cesium indium phosphide (Cs₃In₃P₂) [R3̄m, no. 166]
functional: GGA-PBEsol
average volume per atom: 31.9 Å³/atom

barium titanium oxide (Ba₃Ti₂O₇) [Imm2, no. 44], -3% biaxial strain parallel to (010)
functional: rSCAN
conduction-band effective mass: 0.64 mₑ